Compound; Symmetry; Case; Theory; Remark; Result
process POBr3(g) + e⁻ → PBr3(g) + O⁺(g) + 2e⁻; -; -; B2GP-PLYP-D3(BJ)//ωB97X-D3(BJ); not checked against measurements; thermodynamic threshold (T = 0 K) 18.70 eV
+2 charge state of a peroxide created by self-trapping of holes in a-In-Ga-O (In-to-Ga ratio of 2 to 1); -; mean over sites at the top of the valence band; DFT (r2SCAN); "a learned potential made the glass; not checked against measurements, and a related check on crystals missed"; "(2+/0) CTL below the CBM 1.17 eV; (2+/0) CTL above the VBM 0.29 eV"
Si0.5Ge0.5(100)-(2×1), with one F on each dimer atom; -; etch step (*Si)2(*SiF)GeF → the surface without it + GeF2(g) (GeF2 leaving, with its neighbour's F), at a site where one Ge atom starts bonded to F at 1.74, Si at 2.40, Si at 2.41, Si at 2.46 Å, 1.22 nm² cell; rev-vdW-DF2//r²SCAN+rVV10; "r2SCAN+rVV10 missed its lab check on desorption; for the first to leave a perfect terrace; one random arrangement of the alloy; other bonds change too"; reaction energy including product desorption 3.37 eV
amorphous HfO2 with 6.7 OH/nm²; -; "reaction HfCp(NMe2)3 → HfCp(NMe2)3* (between the inhibitors; HfCp(NMe2)3 = (cyclopentadienyl)tris(dimethylamido)hafnium) at a full inhibitor layer of 1,3-dimethylimidazol-2-ylidene (bound by IMe + H* → C5H9N2*; 0.8 per nm²), 1.19 nm² cell"; ωB97M-V//r²SCAN+rVV10; "not checked against measurements; one patch of a glass that a learned potential made; the top may be a constrained point on the way into the layer"; "E_TS relative to the separated reactants -1.06 eV; activation energy from the adsorbed state 0.37 eV"
a Si vacancy near the interface of pseudomorphic Si0.75Ge0.25 on Si(001); -; 0.7 Å into the Si from interface 1, at a site bonded to 4 Si; DFT (r2SCAN); "one site in one model; shallow levels aren't counted; a nearby site is lower; a lower state of another sort isn't counted"; "stable charge state q at E_F = E_V (Si0.75Ge0.25) 0.00 e; charge state with the lowest formation energy for E_F at the CBM of Si0.75Ge0.25 -2 e"
BCl3 on bare C-type (bixbyite) In2O3(111); -; coverage 0.56 per nm², intact; RPBE-D3//r²SCAN+rVV10; "not checked against measurements; at best metastable, as a reacted form is lower in r2SCAN+rVV10"; adsorption energy E_ads (negative = exothermic) -1.91 eV
boron interstitial at the coincident-site interface joining Al3Sc(111) to the Ta-terminated WC-type TaN(0001) face; -; one solute atom per 0.87 nm², matched at 1:4 surface cells, rotated by 0°, TaN strained by -1.6% and -1.6%; RPBE; "the same calculation in r2SCAN missed its lab check; an idealized interface, with no sites tried inside the TaN; the conductor would break within itself first"; Rice-Wang change in work of separation per solute atom, solute on the TaN fracture surface (negative if embrittling) -0.47 eV
methylated a-SiO2 (SiOCH model) with 2.8 Si-CH3 and 1.4 OH per nm²; -; "reaction O-H* + Ru(EtCp)2 → O-Ru(EtCp)* + EtCpH (Ru(EtCp)2 = bis(ethylcyclopentadienyl)ruthenium) at a full inhibitor layer of pivalic acid (bound by tBuCOOH + OH* → C5H9O2* + H2O; 0.7 per nm²), 1.45 nm² cell, gas at 10 Pa"; transition-state theory on r²SCAN+rVV10; "not checked against measurements; one patch of a glass that a learned potential made; the slab may have a lower form; with estimated vibrations"; "log10 of the first-order rate constant for desorption of the gaseous product in s⁻¹ at 250 °C 6.7; log10 of the reactive uptake coefficient at 250 °C -22.8"
Ti3AlC; Pm-3m; r2SCAN structure; PBEsol + Boltzmann transport with a constant mean free path; "not checked against measurements; the lattice has imaginary phonons at 295 K in one or more functionals"; "three-axis average of the transverse orbital MR at a field-mean free path product of 100 T nm 0.23 %; three-axis average of the transverse orbital MR at a field-mean free path product of 1000 T nm 15 %; ordinary (orbital) longitudinal magnetoresistance averaged over three axes at a field–mean-free-path product of 100 T nm 0.026 %; ordinary (orbital) longitudinal magnetoresistance averaged over three axes at a field–mean-free-path product of 1000 T nm 1.0 %"
aqueous reaction Si(NH2)3-NHSiH3 + F⁻ (Si–N cleavage, SiN_x cluster model); -; 3 further explicit waters, etchant at 1 mol/L, associative path; ωB97M-V/SMD//B3LYP-D4; "this method missed its lab check; ωB97M-V's Si-N barriers are far below those from measured etch rates"; "ΔG‡ at 25 °C (maximum rise in G from the reactants or any prior minimum) 85.3 kJ mol⁻¹; log₁₀(k_TST/s⁻¹) per bond (25 °C, [etchant] = 1 M) -2.2; Eyring log(k_2/M⁻¹ s⁻¹) per bond at 25 °C and infinite dilution -2.2"
β-phase Si3N4(0001) with 6.0 nm⁻² NH2 and 6.0 nm⁻² NH, with 0.7 nm⁻² NH2 exchanged for Cl; -; reaction NH2(surface) + HCl(g) → Cl(surface) + NH3(g), 1.50 nm² cell; rev-vdW-DF2//r²SCAN+rVV10; not checked against measurements; coverage-averaged reaction energy, 0 → this coverage -0.43 eV
amorphous In-Ga-O with In:Ga = 3:1; -; O atom (neighbours Ga at 2.00 Å (which has 5 O), In at 2.09 Å (5 O), In at 2.14 Å (6 O), In at 2.18 Å (5 O)), defect-free, quenched sample 1, 1 eV broadening, energy scale calibrated to ZnO's measured peak; r²SCAN with a full core hole; "such values missed their lab check; a learned potential made the glass"; "E_onset (O K-edge, σ = 0.25 Mb) 531.80 eV; O K-edge XAS centroid (528–548 eV) 538.77 eV; position of the 1st of 3 absorption peaks at the O K edge 533.4 eV; energy of the 2nd of 3 maxima in the oxygen K-edge X-ray absorption spectrum 537.9 eV; O K-edge absorption peak energy (3rd of 3 peaks) 541.0 eV"
amorphous In-Ga-Zn oxide (In:Ga:Zn = 1:2:1); -; "O atom (bonded to 1 In and 2 Zn; 3.38 Å from the defect) at interstitial H (charge -1; as a hydroxyl; nearest metals Zn at 2.5 Å, Zn at 2.5 Å, Zn at 2.5 Å, Ga at 3.2 Å and Ga at 3.2 Å)"; HSE06 on r²SCAN geometries; "such values missed their lab check; a learned potential made the glass; metals trap two of the electrons, and in HSE06 such forms are almost never as stable as charge +1; includes a lasting rearrangement of the glass"; ¹⁷O quadrupole coupling C_Q (eQV_zz/h) 5.11 MHz
isolated neutral N–K atom pair; -; lowest electronic state found, relative to the separate atoms; scalar-relativistic ωB97M-V; not checked against measurements; "interaction energy ΔE_int at 1.4 Å 4.178 eV; interaction energy ΔE_int at 1.5 Å 2.919 eV; interaction energy ΔE_int at 1.6 Å 2.042 eV; interaction energy ΔE_int at 1.8 Å 0.557 eV; interaction energy ΔE_int at 2 Å -0.599 eV; interaction energy ΔE_int at 2.2 Å -1.044 eV"
hydrogenated amorphous silicon carbonitride (SiCN:H) with 39% H (modelled as Si36N22C28H54); -; reaction Si-CH3 + CH3OH → Si-OCH3 + CH4 of one molecule with one Si-CH3 bond, at one 1.86 Å bond picked for a low transition state, with the attacked Si bonded to 2 N and 2 C, and the leaving C to 3 H and 1 Si at angles of 110°, 111° and 112° to the bond; PBE0-D3(BJ) on r²SCAN+rVV10 geometries; "barely checked against measurements; the glass is a bond-switching model; probably about 0.2 eV too low, to judge by coupled cluster on molecules"; "ΔE‡ (relative to the separated gas molecule and glass) 1.31 eV; activation barrier ΔE‡ referenced to the molecule's most stable precursor state at the bond 1.76 eV"
Mo; No. 229; under a constant hydrostatic tension of 2 GPa, in tension along [100], other stresses relaxed, stress and strain counted from the hydrostatic state; DFT-PBEsol; -; "true tensile stress at 1% strain 3.94 GPa; true tensile stress at 2.5% strain 9.45 GPa; true tensile stress at 5% strain 17.3 GPa; true tensile stress at 7.5% strain 23.6 GPa; true tensile stress at 10% strain 27.9 GPa; true tensile stress at 11.2% strain 29.1 GPa"
amorphous InGaZnO4; -; "H atom (neighbours Zn at 1.71 Å (which has 4 O), Ga at 1.80 Å (4 O); nearest O at 2.43 and 2.44 Å) at interstitial H (charge -1; as H on metal; nearest metals Zn at 1.7 Å, Ga at 1.8 Å, Zn at 2.7 Å, Ga at 2.9 Å and Zn at 3.0 Å)"; LAK on r²SCAN geometries; "such values missed their lab check, which had only other elements; a learned potential made the glass; usually not the lowest form at this charge; the sign means little, as η is near 1"; "C_Q(²H) 0.038 MHz; EFG asymmetry parameter η 0.89"
CH3CH2CH2* ⟶ CH3CH2CH* + H* at the Si-terminated (011) facet of IrSi (lattice constants b < a < c); -; -; r²SCAN+rVV10//rev-vdW-DF2; not checked against measurements; ΔE_rxn (species adsorbed separately) 0.32 eV
bare Si(100), with buckled dimers (p(2×2)); -; Xe atom (no bond to the surface) of reacted XeF2 (split into Xe (with no bond to the surface) and 2 × F (on Si)), coverage 0.85 per nm²; r²SCAN+rVV10; other products may be lower; vertical offset Δz from the highest non-H atom of the pre-adsorption surface 2.2 Å
CH2COH on Rh(111); -; -; rev-vdW-DF2; -; "minimum bond length from adsorbed-species carbon to surface rhodium 2.07 Å; intramolecular C–H bond length of the adsorbed species 1.10 Å; d_C–C of the adsorbed species 1.48 Å; intramolecular C–O bond length of the adsorbed species 1.36 Å; intramolecular O–H bond length of the adsorbed species 0.99 Å"
amorphous 10:1:1 indium-gallium-zinc oxide; -; O atom (bonded to 3 In and 1 Zn at 2.08 to 2.34 Å), defect-free, quenched sample 3; DFT (r2SCAN); "such values missed their lab check; a learned potential made the glass"; "¹⁷O quadrupole coupling C_Q (eQV_zz/h) 2.85 MHz; EFG asymmetry parameter η 0.61"
amorphous Al2O3 with 7.2 OH per nm²; -; "MoO2Cl2 adsorbed on a full inhibitor layer of hexafluoroacetylacetone (enol) (bound by Hhfac + OH* → C5HO2F6* + H2O; 2.7 per nm²), less one molecule per cell,, 1.11 nm² cell"; transition-state theory on ωB97M-V//r²SCAN+rVV10; "not checked against measurements; one patch of a glass that a learned potential made; the slab has a lower form; with estimated vibrations"; log10 of the molecular desorption rate constant in s⁻¹ at 250 °C 12.6
the gas-phase reaction Al(C2H5)Cl2 → AlHCl2 + C2H4; -; -; ωB97M(2)//PBE0-D3(BJ); the same calculation in ωB97M-V missed its lab check; enthalpy change for the reaction at 298 K 130.0 kJ mol⁻¹
freestanding (001)-oriented tetragonal Hf0.5Zr0.5O2 (P42/nmc) thin film with a thickness of 6 cation layers; -; indexed on a 3.6 × 3.6 × 5.2 Å cell, Hf and Zr in alternate planes, with 4 H2O taken up on each face per 26 Å² cell; r²SCAN+rVV10; "not checked against measurements; the film left that phase as it relaxed, and what it became depends on the search"; "surface excess energy per unit area relative to the parent crystal and gaseous H2O at 0 K, averaged over both sides -1.245 J m-2; ΔE vs. bulk m-phase (P21/c) and free H2O at 0 K -237.4 meV per cation"
aqueous oxidation of the Si-C bond of SiF3-CH3 (a cluster model of a low-k organosilicate) by HO2⁻; -; 3 further explicit waters, etchant at 1 mol/L, multistep oxidation; ωB97M-V/C-PCM//B3LYP-D4; this method missed its lab check; "ΔG(separated reactants → reactant complex) at 25 °C 37.6 kJ mol⁻¹; ΔG of the adduct intermediate with respect to the separate reactants at 25 °C -32.1 kJ mol⁻¹; relative free energy of the product complex (PC) at 25 °C, with the sum of the isolated reactants set to zero -395.6 kJ mol⁻¹"
gas-phase ion-pair formation e⁻ + GeMe(NH2)3 → Ge(NH2)3⁺ + CH3⁻ + e⁻; -; -; CCSD(T)//ωB97X-D3(BJ); not checked against measurements; thermodynamic threshold (T = 0 K) 9.36 eV
Ir; No. 225; freestanding 1.09-nm-thick (110)-oriented thin film, 8 atomic layers, with 9.5 H atoms/nm² adsorbed in an ordered layer on the top face, 300 K, current along [1-10]; RPBE on rescaled r²SCAN geometries; not checked against measurements; "ballistic conductance normalised to width 22.6 G₀/nm; specific ballistic conductance G_b/A 1.59 ×10¹⁵ S/m²; area-normalized ballistic conductance relative to bulk 0.800; σ/σ_bulk (same constant τ) 0.535"
amorphous 4:2:3 indium-gallium-zinc oxide; -; "In atom (with a share of the trapped electrons; neighbours O at 2.09, 2.21, 2.23, 2.35 and 2.44 Å; nearest metal In at 2.84 Å; 2.16 Å from the defect) at an O vacancy (charge 0; the missing O was bonded to 2 In and 2 Zn; nearest metals In at 1.7 Å, In at 2.2 Å, Zn at 2.2 Å, Zn at 2.6 Å and In at 3.4 Å)"; HSE06 on r²SCAN geometries; "such values missed their lab check, which had only other elements; a learned potential made the glass"; "¹¹⁵In NMR quadrupolar coupling parameter C_Q -236 MHz; EFG asymmetry parameter η 0.85"
bimolecular gas-phase exchange BCl3 + AlI3 → BCl2I + AlClI2; -; -; transition-state theory with Eckart tunneling on PW6B95-D3(BJ)//ωB97X-D3(BJ); "not checked against measurements; overstated, as the saddle lies below the reactants"; "log10 of the high-pressure-limit rate constant (cm³ molecule⁻¹ s⁻¹) at 100 °C -13.8; log10 of the high-pressure-limit rate constant (cm³ molecule⁻¹ s⁻¹) at 200 °C -14.0; log10 of the high-pressure-limit rate constant (cm³ molecule⁻¹ s⁻¹) at 300 °C -14.2; log10 of the high-pressure-limit rate constant (cm³ molecule⁻¹ s⁻¹) at 400 °C -14.2"
elementary step *Al(N(CH3)2) + *H → *Al + *HN(CH3)2 on the Al/Sc termination of Al3Sc(111); -; -; rev-vdW-DF2; this method puts whole depositions too far uphill; ΔE_rxn (species adsorbed separately) 0.07 eV
gaseous SiH2Br⁺; -; singlet, cation of: bromosilyl radical; ωB97X-D3(BJ); -; "harmonic vibrational frequency of mode 1 of 6 (ascending order) 548 1/cm; harmonic vibrational frequency of mode 2 of 6 (ascending order) 600 1/cm; harmonic vibrational frequency of mode 3 of 6 (ascending order) 694 1/cm; harmonic vibrational frequency of mode 4 of 6 (ascending order) 948 1/cm; harmonic vibrational frequency of mode 5 of 6 (ascending order) 2326 1/cm; harmonic vibrational frequency of mode 6 of 6 (ascending order) 2378 1/cm"
hydroxylated monoclinic ZrO2(001), with 7.5 bridging OH per nm²; -; etch step *Zr + *OH + HCl(g) → *Zr-Cl + H2O(g) (HCl turning OH into H2O), 1.07 nm² cell; r²SCAN+rVV10; -; "vacuum-referenced highest occupied eigenvalue of the slab prior to the step -7.10 eV; slab LUMO energy vs. vacuum before the reaction step -2.71 eV; highest occupied orbital energy ε_HOMO of the slab relative to E_vac (post-step, any volatile product removed) -7.01 eV; E_LUMO − E_vac of the slab (after the step, any gaseous product desorbed) -3.21 eV"